Simulation summary

According to r²SCAN, MgZrN2 (magnesium zirconium nitride) in R-3m has an average partial charge on magnesium by Bader partitioning of 1.72 e, an average partial charge on zirconium by Bader partitioning of 2.32 e and an average partial charge on nitrogen by Bader partitioning of -2.02 e.